DFT results

We ran r²SCAN on a (11-20) slab of rhombohedral Ti2CAs (space group R-3m) (4.8 Å film) and found that its calculated band gap is 0.00 eV.
When the (10-10) surface of MgY4Zn2Al (space group R-3m) (4.4 Å film) is calculated with r²SCAN, the density of states within about 0.2 eV of the Fermi level is 1.091 states/eV per atom.